crystal; case; method; remark; E_removal (easiest site found, any ligands from the surface) [eV]
initially bare a-InGaZnO4 with 7.7 HBr adsorbed per nm²; removal of one surface atom as H2O(g), surface area of 1.16 nm² per cell; r²SCAN+rVV10; "not checked against measurements; a rebuilt layer, which a real surface needn't reach; an upper bound; one patch of a glass that a learned potential made"; 1.51
amorphous HfO2 with a starting OH coverage of 6.7 nm⁻² and an adsorbed HCl loading of 6.7 nm⁻²; removal of one surface atom as H2O(g), surface area of 1.20 nm² per cell; rev-vdW-DF2//r²SCAN+rVV10; "not checked against measurements; a rebuilt layer, which a real surface needn't reach; an upper bound; one patch of a glass that a learned potential made"; 0.66
initially bare Si0.5Ge0.5(100), with buckled dimers (p(2×2)), after adsorbing 1.6 HCl per nm²; removal of one surface atom as GeH(g), surface area of 1.23 nm² per cell; RPBE//r²SCAN+rVV10; "not checked against measurements; an upper bound; one random arrangement of the alloy"; 5.10
Cu(111) slab, initially bare, with Cl surface coverage of 18.2 atoms per square nanometre; removal of one surface atom as CuCl2(g), surface area of 0.66 nm² per cell; r²SCAN+rVV10; "not checked against measurements; a rebuilt layer, which a real surface needn't reach; an upper bound; r2SCAN+rVV10's magnetism here may be an artefact"; 2.35
H-terminated Si(110) (one H per top Si atom) with 1.6 HCl per nm² adsorbed; removal of one surface atom as SiHCl2(g), surface area of 1.25 nm² per cell; rev-vdW-DF2//r²SCAN+rVV10; "not checked against measurements; a rebuilt layer, which a real surface needn't reach; an upper bound"; 2.98
F-terminated α-cristobalite SiO2(101) surface (4.9 F/nm²) after adsorption of 1.2 HF molecules per nm²; removal of one surface atom as SiF4(g), surface area of 1.63 nm² per cell; RPBE//r²SCAN+rVV10; "not checked against measurements; a rebuilt layer, which a real surface needn't reach; an upper bound"; 1.27
initially clean (0001) facet of α-phase Al2O3 with HCl adsorbed to a surface density of 10.2 × 10¹⁴ molecules/cm²; removal of one surface atom as H2O(g), surface area of 1.37 nm² per cell; rev-vdW-DF2//r²SCAN+rVV10; "not checked against measurements; a rebuilt layer, which a real surface needn't reach; an upper bound"; 1.80
Al(110) slab, initially bare, with F surface coverage of 4.4 atoms per square nanometre; removal of one surface atom as AlF2(g), surface area of 0.90 nm² per cell; RPBE//r²SCAN+rVV10; "not checked against measurements; a rebuilt layer, which a real surface needn't reach; an upper bound"; 2.87
initially clean Ge(100)-p(2×2) with buckled dimers after adsorption of 1.6 Cl atoms per nm²; removal of one surface atom as GeCl2(g), surface area of 1.28 nm² per cell; HSE06//r²SCAN+rVV10; "not checked against measurements; an upper bound"; 3.48
AlN(10-10), with one OH on each top Al and one H on each top N, after adsorbing 4.3 HF per nm²; removal of one surface atom as AlF3(g), surface area of 0.93 nm² per cell; r²SCAN+rVV10; "not checked against measurements; a rebuilt layer, which a real surface needn't reach; an upper bound; the starting surface has a lower form"; 4.39
hydroxyl-covered β-Ga2O3(010) (terminal OH: 5.8/nm², bridging OH: 5.8/nm²) after an uptake of 4.4 HF/nm²; removal of one surface atom as H2O(g), surface area of 1.37 nm² per cell; HSE06//r²SCAN+rVV10; "not checked against measurements; an upper bound"; 0.76
initially bare (100) surface of TiN after replacing 2.8 N per nm² with 3 F each; removal of one surface atom as NF3(g), surface area of 0.71 nm² per cell; RPBE//r²SCAN+rVV10; "not checked against measurements; a rebuilt layer, which a real surface needn't reach; an upper bound"; 15.84